Crystal  Symmetry  Functional  Remark  Result  observed
Ge₂ON₂  Pnnm  HSE06 hybrid DFT  -  calculated minimum direct energy gap 4.04 eV; calculated electronic band gap Eg with SOC included 4.04 eV  -
As₂O₃F₄  C2/c  HSE06 hybrid DFT  -  calculated minimum direct energy gap 4.48 eV  -
Sn₃Si₃Bi  P1  r2SCAN meta-GGA  -  calculated minimum direct energy gap 0.09 eV  -
Zn₃Sb₂P₄  P2₁/c  r²SCAN+rVV10  -  calculated minimum direct energy gap 0.46 eV  -
Li₇AsO₂  Fd3̄m  HSE06 hybrid DFT  -  calculated minimum direct energy gap 3.33 eV; calculated electronic band gap Eg with SOC included 3.12 eV  -
CdIn4I4Br2  P4/mnc  HSEsol  -  calculated minimum direct energy gap 1.77 eV; crystal density 5.62 g/cm³; signed distance to the hull of all other phases (positive above) 8 meV/atom  -
Ba₄Hf₃Ta₈O₂₃  P3̄m1  HSE06 hybrid DFT  -  calculated minimum direct energy gap 0.71 eV  -
CoSnNbO₆  P2₁  r²SCAN+U+rVV10  -  calculated minimum direct energy gap 2.32 eV  -
GeO  Pnma  HSE06 hybrid DFT  -  calculated minimum direct energy gap 2.38 eV; calculated electronic band gap Eg with SOC included 1.84 eV  -
BiAuO(SO₄)  P1̄  r²SCAN+rVV10  -  calculated minimum direct energy gap 2.48 eV  -
Tc₂ZnSi₃  C2  HSE06 hybrid DFT  -  calculated minimum direct energy gap 1.43 eV  -
La2CoTiS5  Pnnm  r²SCAN+rVV10  -  calculated minimum direct energy gap 0.40 eV  -
SrCd₂Sb₂  P3̄m1  HSE06 hybrid DFT  -  calculated minimum direct energy gap 0.67 eV  -
K₃AsS₄  Pnma  HSE06 hybrid DFT  -  calculated minimum direct energy gap 3.33 eV; crystal density 2.27 g/cm³; signed distance to the hull of all other phases (positive above) -52 meV/atom  -
CoCrMoO4  Imma  r²SCAN+U  -  calculated minimum direct energy gap 2.08 eV  -
RhTaMoO₇  P2₁/c  r²SCAN+rVV10  -  calculated minimum direct energy gap 1.44 eV  -
Cu₂MoO₅  C2/m  r2SCAN meta-GGA  -  calculated minimum direct energy gap 1.07 eV  -
TlVF₃  P6₃mc  HSE06 hybrid DFT  -  calculated minimum direct energy gap 2.89 eV  -
HoOCl  R3̄m  HSE06 hybrid DFT  4f levels left out  calculated minimum direct energy gap 6.39 eV  -
ZrTiVO₆  P2/c  r²SCAN+U  -  calculated minimum direct energy gap 0.81 eV  -
ZnAl₂S₄  Pc  r²SCANh  -  calculated minimum direct energy gap 4.53 eV; crystal density 2.79 g/cm³; signed distance to the hull of all other phases (positive above) 7 meV/atom  ZnAl2S4 (P63mc): density = 2.6 g/cm³
CaSeO₄  Pbcn  HSE06 hybrid DFT  -  calculated minimum direct energy gap 4.26 eV; calculated electronic band gap Eg with SOC included 4.25 eV  -
chalcopyrite InAlAs2  I-42d  HSE06 hybrid DFT  -  calculated minimum direct energy gap 1.57 eV  -
quartz-type BPO₄  -  HSE06 hybrid DFT  -  calculated minimum direct energy gap 9.49 eV  -
Ni4FeO5  I4/m  r²SCAN+U  -  calculated minimum direct energy gap 2.23 eV  -
Rb₇InGe₈Te₁₂  R3  HSE06 hybrid DFT  -  calculated minimum direct energy gap 1.97 eV; calculated electronic band gap Eg with SOC included 1.85 eV  -
YAuF₆  P4/mmm  r2SCAN meta-GGA  -  calculated minimum direct energy gap 3.01 eV  -
ZnIn₂GeN₄  Pna2₁  r2SCAN meta-GGA  -  calculated minimum direct energy gap 0.86 eV  -
Mg₃MnScN₄  P2/c  r2SCAN meta-GGA  -  calculated minimum direct energy gap 0.45 eV  -
scheelite-type YVO₄  -  HSE06 hybrid DFT  -  calculated minimum direct energy gap 4.40 eV  YVO4 (I41/amd): band gap = 3.8 eV
Tl4In2Se5  Pna21  HSE06+D3  -  calculated minimum direct energy gap 1.71 eV; calculated electronic band gap Eg with SOC included 1.50 eV; crystal density 7.68 g/cm³; signed distance to the hull of all other phases (positive above) 42 meV/atom  -
Cs₅KAsI₃  P4/nmm  r2SCAN meta-GGA  -  calculated minimum direct energy gap 1.09 eV  -